First-principles data

- Si at the Σ5 (001) twist grain boundary in bcc W, one solute atom per 1.00 nm²: PBEsol (remark: only its sign in r2SCAN was checked against measurements) Rice-Wang change in the work of separation per solute atom (negative if embrittling) (solute at its most stable site on either fracture surface) -1.31 eV
- diffusion of the pair of substitutional P and a vacancy on Si sites along the coincidence interface of tetragonal MoSi2(110) with Si-terminated 3C-SiC(111), matched at 4:9 surface cells, rotated by 0.1°, SiC strained by -2% and -2.3%: r2SCAN (remark: this method missed its lab check; an idealized interface) segregation energy from the same defect in bulk MoSi2 (negative if bound) -1.04 eV
- a-InGaZnO (In:Ga:Zn = 3:2:1), O atom (bonded to 2 In and 1 Ga; to 2 In and 2 Ga without the defect; 2.18 Å from the defect) at an O vacancy (charge +2; the missing O was bonded to 1 In and 2 Ga; nearest metals In at 1.9 Å, Ga at 2.2 Å, Ga at 2.7 Å, Ga at 3.4 Å and Ga at 3.5 Å): HSE06 on r2SCAN geometries (remark: such values missed their lab check; a learned potential made the glass; includes a lasting rearrangement of the glass) quadrupole coupling C_Q of ¹⁷O 4.60 MHz
- amorphous Si3N4 with 4.3 NH2 and 4.3 NH per nm², etch step (*N)SiF3 + HF(g) + H2O(g) → *NH + H2O(g) + SiF4(g) (HF breaking the last Si-N back bond, with H2O as the proton's relay; once the site has reacted with 2 HF; the site also has a dative bond to *NH2), at the Si that starts bonded to F at 1.61, F at 1.61, F at 1.63, N at 1.72 and N at 2.15 Å, whose 1.72 Å bond breaks, 1.16 nm² cell: transition-state theory on HSE06-D3(BJ)//r2SCAN+rVV10 with a CCSD(T) cluster correction (remark: r2SCAN+rVV10 missed its lab check on barriers; a higher saddle may lie on the way; its edge-sharing tetrahedra may be unusually reactive; one patch of a glass that a learned potential made; one site of one small amorphous model; the surface is metastable, as it has a lower form) log10 of the rate constant of crossing the barrier in s⁻¹ (from the adsorbed state, 25 °C) -18.0, log10 of the rate constant of crossing the barrier in s⁻¹ (from the adsorbed state, 250 °C) -5.5, log10 of the rate constant of crossing the barrier in s⁻¹ (from the adsorbed state, 600 °C) 1.1
- N dangling bond backed by three Ga, with the N replaced by Se, near the SiO2/polar GaN interfaces, 1.0 Å into the GaN from interface 2, the N face, (000-1), of GaN against SiO2: HSE06 (remark: one site in one model) net spin moment (charge state 0) 0.00 μB, length of the Se atom's shortest bond, to Ga (charge state 0) 2.329 Å, intrinsic atomic orbital (IAO) charge of the Se atom (charge state 0) 0.02 e
- homogeneous gas reaction in which WOF4 and SiCl4 swap ligands to yield WOClF3 and SiCl3F: CCSD(T)//ωB97X-D3(BJ) (remark: not checked against measurements; part of the path wasn't followed, so the barrier may be higher; its basis overbinds saddles with such heavy atoms, so the barrier is probably too low) transition-state enthalpy at 298 K (relative to the separated reactants, singlet path) 71.7 kJ/mol
- fluorinated bixbyite Y2O3(111), with 3.1 F per nm², reaction Y(NMe2)3* → Y vacancy + Y(NMe2)3(g) at a top Y atom (originally bonded to 3 O and 3 F), 1.94 nm² cell: rev-vdW-DF2//r2SCAN+rVV10 (remark: not checked against measurements; a state may be metastable) desorption energy of the etch product 5.69 eV
- Ge-Si bond oxidation by HO2⁻(aq) (Ge(OSiH3)3-SiH3 cluster, model for SiGe under native oxide), 3 further explicit waters, etchant at 1 mol/L, multistep oxidation: ωB97M-V/SMD//B3LYP-D4 (remark: this method missed its lab check; the change with temperature is unreliable; another path, with a much lower barrier, may be taken instead; ωB97M-V's barriers for Ge and SiGe are far above those from measured etch rates) Gibbs energy barrier at 80 °C (largest rise from the reactants or any minimum reached first, even off the path) 64.7 kJ/mol, log10 of the Eyring rate per bond in s⁻¹ (80 °C, 1 mol/L of etchant) 3.3
- gas-phase dissociation Ti(CH2tBu)Cl3⁻ → TiCl3⁻ + CH2tBu: ωB97M-V//ωB97X-D3(BJ) (remark: not checked against measurements) dissociation energy at 0 K 2.34 eV
- amorphous gallium-zinc oxide (5:1 Ga:Zn), O atom (of a hydroxyl; neighbours Ga at 1.92 Å (which has 5 O), Ga at 2.17 Å (5 O); H at 0.970 Å; 0.97 Å from the defect) at interstitial H (charge -1; as a hydroxyl; nearest metals Ga at 2.3 Å, Ga at 2.3 Å, Zn at 3.0 Å, Ga at 3.0 Å and Ga at 3.1 Å): LAK on r2SCAN geometries (remark: such values missed their lab check; a learned potential made the glass; the structure isn't a minimum in HSE06; metals trap two of the electrons) quadrupole coupling C_Q of ¹⁷O 6.19 MHz, field-gradient asymmetry η 0.87
- hydroxylated α-cristobalite SiO2(101) (single silanols, 4.9 OH/nm²), band of the torsion of SH bonded to Mo (one mode per cell) at the reacting site after the step O-MoCl4* + H2S → O-MoCl3(SH)* + HCl (earlier: MoCl5 binds at O-H and loses Cl as HCl), 1.6 nm² cell: rev-vdW-DF2 (remark: such values missed their lab check in r2SCAN+rVV10; the product may have lower forms) harmonic wavenumber 420 cm-1
- bixbyite In2O3 in Ia-3, Ga on In's site next to N on O's site, charge +2, spin 1/2, on the In site with 6 O at a mean 2.19 Å, about C1 symmetry, nucleus: Ga with 4 O at 1.91 to 2.05 Å and 1 N at 1.92 Å, part of the defect, 1.92 Å from the atom with the most spin: HSE06 (remark: the isotropic part lacks core polarization) isotropic ⁶⁹Ga hyperfine coupling a -100 MHz, axial ⁶⁹Ga hyperfine coupling b (A∥ = a + 2b) 3.06 MHz
- GaN, nearest-neighbor Ca(Ga)–Cd(Ga) pair, net spin 0 μB at charge 0 and 1 μB at charge -1: r2SCAN (remark: the spin is unsure; may be a broken-symmetry spin state; depends on the cell's size; such values missed their lab check) relaxation energy (charge 0, from the geometry of charge -1) 0.16 eV, Huang Rhys factor (charge 0, from the geometry of charge -1) 2.2, effective phonon energy (charge 0, along the 0/-1 configuration coordinate) 29 meV, relaxation energy (charge -1, from the geometry of charge 0) 0.16 eV, Huang Rhys factor (charge -1, from the geometry of charge 0) 2.2, effective phonon energy (charge -1, along the 0/-1 configuration coordinate) 33 meV
- a-InGaZnO (In:Ga:Zn = 1:4:1), O atom (bonded to 2 In and 2 Ga; 3.71 Å from the defect) at interstitial H (charge -1; as a hydroxyl; nearest metals Ga at 2.5 Å, Ga at 2.6 Å, In at 2.8 Å, Ga at 2.8 Å and Ga at 3.6 Å): HSE06 on r2SCAN geometries (remark: such values missed their lab check; a learned potential made the glass; metals trap two of the electrons, and in HSE06 such forms are almost never as stable as charge +1) quadrupole coupling C_Q of ¹⁷O 3.99 MHz
- Si, nearest-neighbor Pt(Si)–Zn(Si) pair, charge -1, spin 1/2, about Cs symmetry, nucleus: Pt with 3 Si at 2.32 to 2.34 Å and 1 Zn at 2.54 Å, part of the defect and with the most spin: r2SCAN on HSE06 geometries (remark: transition-metal guests' couplings missed their lab check; sensitive to the k-mesh; rough, as it's sensitive to the k-mesh; the orbital term is left out, and may be large; in a test radical the isotropic part was over 25% off the all-electron value) axial ¹⁹⁵Pt hyperfine coupling b (A∥ = a + 2b) 232 MHz
- hydroxylated hexagonal La2O3(0001) surface at a coverage of 10.0 OH nm⁻², surface O atom (bonded to 5 La; 3.3 Å below the adsorbate-free surface's top heavy atom) beside the adsorbed product of the step O-H* + AlMe3 → O-AlMe2* + CH4, coverage 0.83 per nm²: HSE06 ΔSCF on r2SCAN+rVV10 geometries (remark: its lab check passed, but had no case like this; one of several forms of this termination; the surface is metastable, as it has a lower form; the substrate's O line converged slowly; the product may have lower forms; a little less sure, as it converged slowly) core-level O 1s binding-energy shift (relative to the substrate's own line) -0.48 eV